Compound & System & Method & Remark & NQCC C_Q for ¹⁷O [MHz] & Asymmetry ηQ of the quadrupole coupling tensor \\
\hline
am-InGaZnO₄ & O atom (bonded to 1 In, 1 Ga and 2 Zn; 2.63 Å from the defect) at an O vacancy holding one H (charge -1; as H on metal; the missing O was bonded to 3 In and 1 Zn; nearest metals Zn at 1.5 Å, Zn at 1.7 Å, Zn at 1.8 Å, Zn at 2.4 Å and Zn at 3.2 Å) & DFT-r2SCAN & such values missed their lab check; a learned potential made the glass; metals trap two of the electrons, and in HSE06 such forms are almost never as stable as charge +1; includes a lasting rearrangement of the glass & -3.80 & 0.65 \\